[HSE06 on r²SCAN geometries] a-In–Ga–Zn–O with cation ratio In:Ga:Zn = 10:1:1, O atom (bonded to 4 In; 2.58 Å from the defect) at interstitial H (charge +1; as a hydroxyl; nearest metals In at 2.7 Å, In at 2.7 Å, In at 2.7 Å, In at 3.2 Å and In at 3.2 Å) (remark: such values missed their lab check; a learned potential made the glass; the structure isn't a minimum in HSE06): ¹⁷O NMR quadrupolar coupling parameter C_Q = 2.38 MHz
[r²SCAN] amorphous In-Zn-O with In:Zn = 2:1, O atom (bonded to 1 In and 3 Zn; 2.74 Å from the defect) at an O vacancy holding one H (charge +1; as H on metal; the missing O was bonded to 1 In and 2 Zn; nearest metals Zn at 1.9 Å, In at 1.9 Å, Zn at 2.4 Å, In at 3.4 Å and In at 3.5 Å) (remark: such values missed their lab check; a learned potential made the glass): ¹⁷O NMR quadrupolar coupling parameter C_Q = 3.89 MHz, electric-field-gradient (EFG) asymmetry η = 0.59
[r²SCAN with semicore states] a-In–Ga–Zn–O with cation ratio In:Ga:Zn = 1:1:4, O atom (bonded to 1 In and 3 Zn at 1.95 to 2.13 Å), quenched, defect-free, sample ID 6 (remark: such values missed their lab check; a learned potential made the glass): ¹⁷O NMR quadrupolar coupling parameter C_Q = -3.43 MHz
[LAK on r²SCAN geometries] a-In–Ga–Zn–O with cation ratio In:Ga:Zn = 5:1:3, O atom (bonded to 2 In and 2 Zn at 1.90 to 2.15 Å), quenched, defect-free, sample ID 6 (remark: such values missed their lab check; a learned potential made the glass): ¹⁷O NMR quadrupolar coupling parameter C_Q = -1.84 MHz
[r²SCAN with semicore states] amorphous In-Zn oxide (In:Zn = 5:1), O atom (bonded to 4 In at 2.08 to 2.58 Å), defect-free, quenched sample 7 (remark: such values missed their lab check; a learned potential made the glass): ¹⁷O NMR quadrupolar coupling parameter C_Q = 4.48 MHz
[LAK on r²SCAN geometries] amorphous In-Zn-O with In:Zn = 1:2, O atom (bonded to 4 Zn; 3.45 Å from the defect) at interstitial H (charge -1; as H on metal; nearest metals Zn at 1.7 Å, Zn at 1.8 Å, In at 2.9 Å, Zn at 3.0 Å and Zn at 3.2 Å) (remark: such values missed their lab check; a learned potential made the glass; usually not the lowest form at this charge): ¹⁷O NMR quadrupolar coupling parameter C_Q = 1.56 MHz
[HSE06 on r²SCAN geometries] a-In–Ga–Zn–O with cation ratio In:Ga:Zn = 3:2:1, O atom (bonded to 2 Ga and 2 Zn; 2.31 Å from the defect) at an O vacancy (charge +2; the missing O was bonded to 2 In, 1 Ga and 1 Zn; nearest metals In at 2.3 Å, In at 2.3 Å, Ga at 2.3 Å, Zn at 2.4 Å and Ga at 3.6 Å) (remark: such values missed their lab check; a learned potential made the glass; includes a lasting rearrangement of the glass): ¹⁷O NMR quadrupolar coupling parameter C_Q = -2.01 MHz
[r²SCAN with semicore states] a-In–Ga–Zn–O with cation ratio In:Ga:Zn = 2:3:1, O atom (bonded to 2 In and 1 Ga at 1.84 to 2.25 Å), quenched, defect-free, sample ID 6 (remark: such values missed their lab check; a learned potential made the glass): ¹⁷O NMR quadrupolar coupling parameter C_Q = 4.45 MHz
[LAK on r²SCAN geometries] a-In–Ga–Zn–O with cation ratio In:Ga:Zn = 1:4:1, O atom (bonded to 1 In and 2 Ga; 2.91 Å from the defect) at an O vacancy (charge 0; the missing O was bonded to 1 In, 2 Ga and 1 Zn; nearest metals Ga at 1.5 Å, Zn at 1.8 Å, In at 2.3 Å, Ga at 2.8 Å and Zn at 3.1 Å) (remark: such values missed their lab check; a learned potential made the glass; the sign means little, as η is near 1): ¹⁷O NMR quadrupolar coupling parameter C_Q = -5.63 MHz
[LAK on r²SCAN geometries] amorphous Ga-Zn-O with Ga:Zn = 5:1, O atom (bonded to 3 Ga; 3.43 Å from the defect) at interstitial H (charge -1; as a hydroxyl; nearest metals Zn at 2.5 Å, Ga at 2.5 Å, Ga at 2.5 Å, Ga at 2.6 Å and Ga at 2.8 Å) (remark: such values missed their lab check; a learned potential made the glass; metals trap two of the electrons; includes a lasting rearrangement of the glass): ¹⁷O NMR quadrupolar coupling parameter C_Q = 4.48 MHz
[HSE06 on r²SCAN geometries] a-InGaZnO4 at a low density of 4.75 g/cm³, O atom (bonded to 2 Ga and 1 Zn; 2.56 Å from the defect) at an O vacancy holding two H (charge 0; as two H on metals; the missing O was bonded to 2 In, 1 Ga and 1 Zn; nearest metals In at 2.0 Å, Ga at 2.3 Å, Zn at 2.6 Å, In at 2.6 Å and Zn at 3.5 Å) (remark: such values missed their lab check; a learned potential made the glass; includes a lasting rearrangement of the glass): ¹⁷O NMR quadrupolar coupling parameter C_Q = 5.20 MHz
[r²SCAN with semicore states] amorphous Ga-Zn oxide (Ga:Zn = 1:2), O atom (bonded to 1 Ga and 2 Zn at 1.80 to 1.91 Å), defect-free, quenched sample 5 (remark: such values missed their lab check; a learned potential made the glass; the sign means little, as η is near 1): ¹⁷O NMR quadrupolar coupling parameter C_Q = 5.27 MHz
[r²SCAN] amorphous In-Ga-Zn oxide (In:Ga:Zn = 1:2:1), O atom (bonded to 1 In, 1 Ga and 1 Zn; 2.70 Å from the defect) at an O vacancy (charge +2; the missing O was bonded to 1 In and 2 Ga; nearest metals In at 2.4 Å, Ga at 2.4 Å, Zn at 2.7 Å, Zn at 2.8 Å and Zn at 3.0 Å) (remark: such values missed their lab check; a learned potential made the glass): ¹⁷O NMR quadrupolar coupling parameter C_Q = 4.95 MHz, electric-field-gradient (EFG) asymmetry η = 0.56
[r²SCAN with semicore states] a-In–Ga–Zn–O with cation ratio In:Ga:Zn = 1:3:6, O atom (bonded to 4 Zn at 1.94 to 2.03 Å), quenched, defect-free, sample ID 6 (remark: such values missed their lab check; a learned potential made the glass): ¹⁷O NMR quadrupolar coupling parameter C_Q = -3.06 MHz
[HSE06 on r²SCAN geometries] amorphous In-Ga-Zn oxide (In:Ga:Zn = 2:1:1), O atom (bonded to 3 In and 1 Zn; 2.67 Å from the defect) at interstitial H (charge +1; as a hydroxyl; nearest metals Ga at 2.3 Å, In at 2.6 Å, In at 2.8 Å, Ga at 3.1 Å and In at 3.2 Å) (remark: such values missed their lab check; a learned potential made the glass; includes a lasting rearrangement of the glass): ¹⁷O NMR quadrupolar coupling parameter C_Q = -2.06 MHz
[LAK on r²SCAN geometries] amorphous In-Zn-O with In:Zn = 1:1, O atom (bonded to 1 In and 3 Zn; 2.59 Å from the defect) at an O vacancy with one H 2.2 Å away (charge -1; as H on metal; the missing O was bonded to 2 In and 1 Zn; the metals nearest to the vacant site are Zn at 1.7 Å, In at 1.7 Å, In at 1.9 Å, Zn at 3.1 Å and Zn at 3.5 Å) (remark: such values missed their lab check; a learned potential made the glass; it may ionize in a larger cell; metals trap two of the electrons, and in HSE06 such forms are almost never as stable as charge +1): ¹⁷O NMR quadrupolar coupling parameter C_Q = 3.53 MHz
[LAK on r²SCAN geometries] amorphous Ga-Zn-O with Ga:Zn = 2:1, O atom (bonded to 2 Ga and 2 Zn at 1.90 to 2.14 Å), quenched, defect-free, sample ID 6 (remark: such values missed their lab check; a learned potential made the glass): ¹⁷O NMR quadrupolar coupling parameter C_Q = -2.34 MHz
[HSE06 on r²SCAN geometries] a-In–Ga–Zn–O with cation ratio In:Ga:Zn = 4:1:1, O atom (bonded to 1 In, 1 Ga and 1 Zn; to 1 In, 1 Ga and 2 Zn without the defect; 3.44 Å from the defect) at interstitial H (charge -1; as H on metal; nearest metals Zn at 1.6 Å, In at 2.4 Å, Ga at 2.9 Å, In at 3.0 Å and In at 3.0 Å) (remark: such values missed their lab check; a learned potential made the glass; usually not the lowest form at this charge): ¹⁷O NMR quadrupolar coupling parameter C_Q = 4.21 MHz
[LAK on r²SCAN geometries] amorphous Ga-Zn-O with Ga:Zn = 1:1, O atom (bonded to 2 Ga and 1 Zn; 3.19 Å from the defect) at an O vacancy (charge +2; the missing O was bonded to 2 Ga and 1 Zn; nearest metals Ga at 2.0 Å, Ga at 2.4 Å, Zn at 2.7 Å, Ga at 3.5 Å and Ga at 3.7 Å) (remark: such values missed their lab check; a learned potential made the glass): ¹⁷O NMR quadrupolar coupling parameter C_Q = 5.74 MHz
[LAK on r²SCAN geometries] amorphous In-Ga-O with In:Ga = 3:1, O atom (bonded to 3 In and 1 Ga; to 2 In and 1 Ga without the defect; 2.61 Å from the defect) at an O vacancy holding two H (charge 0; as two H on metals; the missing O was bonded to 3 In and 1 Ga; nearest metals Ga at 2.1 Å, In at 2.2 Å, In at 2.2 Å, In at 2.3 Å and In at 3.6 Å) (remark: such values missed their lab check; a learned potential made the glass): ¹⁷O NMR quadrupolar coupling parameter C_Q = 3.05 MHz
[LAK on r²SCAN geometries] a-In2O3, O atom (bonded to 4 In; 3.80 Å from the defect) at an O vacancy (charge 0; the missing O was bonded to 3 In; nearest metals In at 1.9 Å, In at 2.0 Å, In at 2.3 Å, In at 2.5 Å and In at 3.4 Å) (remark: such values missed their lab check; a learned potential made the glass; it may ionize in a larger cell; includes a lasting rearrangement of the glass; the sign means little, as η is near 1): ¹⁷O NMR quadrupolar coupling parameter C_Q = 2.55 MHz
[HSE06 on r²SCAN geometries] amorphous In-Ga-O with In:Ga = 2:1, O atom (bonded to 1 In and 2 Ga; 2.96 Å from the defect) at interstitial H (charge -1; as a hydroxyl; nearest metals Ga at 2.4 Å, In at 2.7 Å, In at 2.8 Å, Ga at 2.8 Å and In at 3.0 Å) (remark: such values missed their lab check; a learned potential made the glass; it may ionize in a larger cell; metals trap two of the electrons, and in HSE06 such forms are almost never as stable as charge +1): ¹⁷O NMR quadrupolar coupling parameter C_Q = 5.46 MHz
[LAK on r²SCAN geometries] amorphous In-Zn-O with In:Zn = 1:3, O atom (bonded to 2 In and 2 Zn; 3.47 Å from the defect) at an O vacancy (charge 0; the missing O was bonded to 3 In and 1 Zn; nearest metals In at 1.8 Å, In at 2.0 Å, Zn at 2.5 Å, In at 2.7 Å and In at 3.5 Å) (remark: such values missed their lab check; a learned potential made the glass; it may ionize in a larger cell): ¹⁷O NMR quadrupolar coupling parameter C_Q = 2.26 MHz
[r²SCAN] amorphous In-Ga-O with In:Ga = 1:1, O atom (bonded to 1 In and 3 Ga; 2.54 Å from the defect) at an O vacancy with one H 3.2 Å away (charge -1; as H on metal; the missing O was bonded to 3 In and 1 Ga; the metals nearest to the vacant site are Ga at 1.7 Å, In at 1.8 Å, In at 2.5 Å, Ga at 3.6 Å and Ga at 3.7 Å) (remark: such values missed their lab check; a learned potential made the glass; metals trap two of the electrons, and in HSE06 such forms are almost never as stable as charge +1): ¹⁷O NMR quadrupolar coupling parameter C_Q = -3.44 MHz, electric-field-gradient (EFG) asymmetry η = 0.37